Formula & Symmetry & Case & Method & Remark & Result \\
\hline
gaseous Sc(OH)(OiPr)2 & - & name: hydroxodiisopropoxoscandium & ωB97M-V without VV10//ωB97X-D3(BJ) & not checked against measurements & mean static electronic polarizability 18.4 Å³ \\
zinc-blende GaAs & F-43m & As on Ga's site next to Be on Ga's site, charge +1 & r2SCAN & such values missed their lab check, which had only other elements; one k-point can split like atoms by about 0.3 eV & initial-state Ga 2p binding-energy shift from the perfect crystal (mean over 2 atoms 3.4 Å from the defect's centre) 0.27 eV; initial-state Ga 2p binding-energy shift from the perfect crystal (mean over 2 atoms 4.4 Å from the defect's centre) 0.11 eV; initial-state Ga 2p binding-energy shift from the perfect crystal (mean over 2 atoms 5.2 Å from the defect's centre) 0.05 eV; initial-state Ga 2p binding-energy shift from the perfect crystal (mean over 2 atoms 5.3 Å from the defect's centre) 0.36 eV; initial-state Ga 2p binding-energy shift from the perfect crystal (one atom 5.9 Å from the defect's centre) 0.10 eV; initial-state Ga 2p binding-energy shift from the perfect crystal (one atom 6.1 Å from the defect's centre) 0.38 eV \\